{"formula": "FeMnCuNi", "sg": "Pmmm", "case": "cell parameters taken from FeMnPdNi", "xc": "DFT (PBE)", "calculated band gap [eV]": 0.00}
{"formula": "Li2TaNbO6", "sg": "R3", "case": "+1% isotropic strain within the (11-20) plane", "xc": "HSE06@PBE", "calculated band gap [eV]": 5.38}
{"formula": "SrSc2PbO6", "sg": "P4/mmm", "case": "6 GPa", "xc": "PW91", "calculated band gap [eV]": 0.00}
{"formula": "gamma-tungstic oxide", "case": "uniaxial strain ε = -0.8% along [001]", "xc": "HSE06@PBE", "remark": "doubtful: the cells may differ in a second way, such as a distortion that only some of them made, so their differences needn't come from the stated change", "calculated band gap [eV]": 2.96, "expt.": "unstrained WO3 (P21/c): band gap 2.7 eV"}
{"formula": "InBN2", "sg": "P-4m2", "xc": "PBE0", "calculated band gap [eV]": 2.57}
{"formula": "CuSbTe2 (copper antimony ditelluride)", "sg": "R3m", "xc": "DFT (PBEsol)", "calculated band gap [eV]": 0.00}
{"formula": "KBiSn2O6", "sg": "Pmm2", "xc": "r2SCAN+rVV10", "calculated band gap [eV]": 1.60}
{"formula": "RbPbF3 (rubidium lead trifluoride)", "sg": "Pm-3m", "case": "2 GPa", "xc": "HSE06@PBE", "calculated band gap [eV]": 3.33}
{"formula": "SnGeN2", "sg": "Ima2", "xc": "DFT (r2SCAN)", "calculated band gap [eV]": 0.94}
{"formula": "AlBP2", "sg": "R3m", "xc": "PBE0@PBE", "calculated band gap [eV]": 1.91}
{"formula": "Ga4TeSe3", "sg": "P3m1", "xc": "HSE06@PBE", "calculated band gap [eV]": 1.10}
{"formula": "Cd6SSe5", "sg": "P2/m", "xc": "DFT (PBE)", "calculated band gap [eV]": 0.00}
{"formula": "MgZnSiGeO6", "sg": "R3", "case": "+3% isotropic strain within the (0001) plane", "xc": "hybrid DFT (HSE06)", "calculated band gap [eV]": 4.64}
{"formula": "Cd2InN", "sg": "Cmcm", "xc": "DFT-LDA", "remark": "doubtful: it relaxed to a cell whose proportions differ from the given one's by over 8%", "calculated band gap [eV]": 0.00}
{"formula": "InAlN2", "sg": "P3m1", "xc": "GW (G0W0 from PBE)", "calculated band gap [eV]": 1.71, "expt.": "Al0.5In0.5N (alloy, wurtzite, P63mc): optical gap 2.56 eV (film, sputtered on sapphire, degenerate n-type 10^20-10^21 cm-3, Burstein-Moss shifted)"}
{"formula": "HfZrO4 (hafnium zirconate)", "sg": "P4/mmm", "xc": "WC", "calculated band gap [eV]": 3.25}